Compound	Symmetry	Theory	Result
Ce6SbS12	#148	r²SCAN+rVV10	DOS at E_F with SOC 1.09 per eV per atom
Sc4Co3Au	#123	DFT (r2SCAN)	DOS at E_F with SOC 0.38 per eV per atom
Ca5Pd6Sn6	#229	DFT (r2SCAN)	DOS at E_F with SOC 0.33 per eV per atom
Ti4IrZn	#12	DFT (r2SCAN)	DOS at E_F with SOC 0.70 per eV per atom; cohesive energy E_c including the spin-orbit interaction 4.87 eV atom⁻¹